First-principles data

Formula & Space group & System & Functional & Remark & Result \\
\hline
monoclinic FePt5 & C2/m, No. 12 & Ni replacing Pt (site 2 of 3), 1 in 40 & PBEsol & doubtful & electronic density of states near the Fermi level (within about 0.4 eV) 1.038 states/eV per atom; spin polarisation of the electronic states near the Fermi level -1.00 %; total spin moment per cell 0.599 μB; highest spin magnetic moment among all atomic sites 3.174 μB \\
monoclinic SnMoSe4 & Cm, No. 8 & neutral Mo vacancy, 36-atom cell & LDA & - & electronic density of states near the Fermi level (within about 0.4 eV) 0.400 states/eV per atom \\
trigonal Ti10Sn7 & P-31m, No. 162 & - & r2SCAN & - & electronic density of states near the Fermi level (within about 0.4 eV) 0.820 states/eV per atom \\
tetragonal Ir2AuSi2 & I4/mmm, No. 139 & As replacing Si, 1 in 18 & r2SCAN+SOC & - & electronic density of states near the Fermi level (within about 0.4 eV) 0.190 states/eV per atom \\
tetragonal Y8Si5As & I-4, No. 82 & neutral As on the Si site (site 1 of 2), 28-atom cell & PBEsol & - & electronic density of states near the Fermi level (within about 0.4 eV) 0.617 states/eV per atom \\
monoclinic TaTi5O12 & C2/m, No. 12 & neutral O vacancy (site 2 of 5), 36-atom cell & HSE06 & doubtful: the run may have ended in a false, metastable or unconverged electronic or spin state & electronic density of states near the Fermi level (within about 0.4 eV) 0.310 states/eV per atom \\
tetragonal La2RhCo3As4 & P-4m2, No. 115 & Sc replacing La, 12.5% Sc & r2SCAN & - & electronic density of states near the Fermi level (within about 0.4 eV) 0.543 states/eV per atom; spin polarisation of the electronic states near the Fermi level -0.77 %; highest spin magnetic moment among all atomic sites 1.394 μB \\
Sc3Pd2Ge4 & C2/m & Al substituting for Ge (9-fold site), 1 in 12 & LDA & - & electronic density of states near the Fermi level (within about 0.4 eV) 0.469 states/eV per atom \\
tetragonal La2ZnIn & P4/mmm, No. 123 & - & PBEsol & - & electronic density of states near the Fermi level (within about 0.4 eV) 0.885 states/eV per atom \\
orthorhombic Zr3AlO & Cmcm, No. 63 & - & HSE12s & - & electronic density of states near the Fermi level (within about 0.4 eV) 0.450 states/eV per atom \\
rock-salt CrN & - & F replacing N, 1 in 16 & HISS & not the ground state & electronic density of states near the Fermi level (within about 0.4 eV) 0.110 states/eV per atom; spin polarisation of the electronic states near the Fermi level 36.98 %; total spin moment per cell 49.07 μB; highest spin magnetic moment among all atomic sites 2.783 μB \\
TaW2N3 & P3m1 & neutral W vacancy (site 1 of 4), 48-atom cell & OFR2 & - & electronic density of states near the Fermi level (within about 0.4 eV) 0.486 states/eV per atom \\